1. monoclinic NbVIr10 (C2/m), constrained to the ZrNbIr10 lattice: PBEsol bulk modulus B 296 GPa
2. Fr2PtH4 (I4/mmm): M06-SX calculated smallest direct gap 3.566 eV
3. Mg2CdZnO4 (P3m1), +2.4% biaxial strain in the (0001) plane: evGW@r2SCAN calculated E_gap 2.9 eV
4. tetragonal Ni5GaP (P4/mmm), (100) biaxial strain, ε = +2%: HSE06 density of states within about 0.2 eV of the Fermi energy 0.102 states/eV per atom, energy relative to the unstrained structure 7.815 meV per atom, mean biaxial stress (tension positive) 5.239 GPa
5. V2Pd2GeSi (Pmc21): PBEsol (remark: without LO-TO splitting) highest-frequency Γ mode without LO–TO splitting 413 cm-1
6. CuSbAs2 (I-42d), -3% biaxial strain in the (001) plane: r2SCAN density of states within about 0.2 eV of the Fermi energy 0.117 states/eV per atom, energy relative to the unstrained structure 13.86 meV per atom, mean biaxial stress (tension positive) -3.090 GPa
7. triclinic ordered Ag2ZnSn0.5Si0.5O4 (P1), (100) biaxial strain, ε = -1.6%: HSE06 calculated E_gap 1.7 eV
8. tetragonal IrMn8 (I4/mmm), constrained to the IrNi8 lattice: HSE06 calculated E_gap 0.0 eV